First-principles data

LaAgPbSb (lanthanum silver lead antimonide) in P4/nmm was studied in GGA-PBE, where its formation energy equals -0.50 eV per atom.